| Crystal | Symmetry | Case | Method | Remark | Result |
|---|---|---|---|---|---|
| Hf2ZnIn | P4/mmm | (110) surface, 8.5 Å film | r²SCAN | - | density of electronic states g(E) within roughly 0.2 eV on either side of the Fermi level 0.938 states/eV per atom |
| intermetallic Mg4Au2Ag3 | #164 | neutral V(Ag) (14-fold site), 36-atom host supercell, chemical potentials taken from the elemental phases | rMS-RPBEl | doubtful: it includes the strain energy of another functional's geometry | defect formation energy 0.6 eV |
| calcium iron oxide Ca3FeO | #221 | - | GGA-PBEsol | - | volume per atom 21 Å3/atom |
| In2Al4P5Sb | P3m1 | neutral Al interstitial, 36-atom cell | sX-LDA | doubtful | net μ_spin per cell 0.500 μ_B; maximum local spin moment 0.068 μ_B |